MgIrP in P-6m2
functional: optB88-vdW
lowest optical phonon at the zone centre (negative if imaginary): 160.6 cm⁻¹

LaIrH6 in R-3m, #166, under biaxial strain of +2.4% in the (11-20) plane, other dimensions fixed
functional: r2SCAN
lowest optical phonon at the zone centre (negative if imaginary): 54.81 cm⁻¹
mean electronic relative permittivity: 5.979
long-wavelength refractive index (mean over directions): 2.445

LaPdMnGe2 in I-4m2, #119, at 20 GPa
functional: r2SCAN
remark: doubtful
lowest optical phonon at the zone centre (negative if imaginary): 100.3 cm⁻¹

monoclinic hafnium molybdate in C2/c, #15, biaxial ε_∥ = +2%, (001) plane
functional: PBEsol
lowest optical phonon at the zone centre (negative if imaginary): 66.62 cm⁻¹
mean electronic relative permittivity: 4.783
long-wavelength refractive index (mean over directions): 2.187

Hf2RhPt3 in P4mm, #99
functional: PBEsol
lowest optical phonon at the zone centre (negative if imaginary): 63.85 cm⁻¹

Sc2Ge in P63/mmc
functional: SevenNet-l3i5 (machine-learned potential)
lowest optical phonon at the zone centre (negative if imaginary): 74.33 cm⁻¹

ordered Rb0.5K0.5Sr0.75Ca0.25As in Fmm2, #42
functional: PBEsol
lowest optical phonon at the zone centre (negative if imaginary): 29.21 cm⁻¹

NiAuIn in F-43m
functional: HSE06
lowest optical phonon at the zone centre (negative if imaginary): 112.9 cm⁻¹